Q: What does r²SCAN+rVV10 give for HgP2 (space group P63/mmc)?
A: The bulk modulus is 34 GPa.

Task: estimate the r2SCAN result for Ba₃Zn₄Ga₂ (space group C2/m, no. 12).
Answer: bulk modulus 34 GPa

Task: estimate the r2SCAN result for ordered LaMg₀.₅Zn₀.₅ (space group P4/mmm, no. 123).
Answer: bulk modulus 40 GPa

Task: estimate the r2SCAN result for ScZr₂Ni₂ (space group P4/mbm, no. 127).
Answer: bulk modulus 121 GPa

Task: estimate the r²SCAN+rVV10 result for Nb3Se5Cl7 (space group P21/m).
Answer: bulk modulus 20 GPa

Q: What does r2SCAN give for V₂Mo (space group C2/m, no. 12)?
A: The bulk modulus is 218 GPa.

Q: What does r2SCAN give for InRh4S8 (space group F-43m)?
A: The bulk modulus is 78 GPa.

Task: estimate the r2SCAN result for ZrTaAlC (space group P6₃mc, no. 186).
Answer: bulk modulus 168 GPa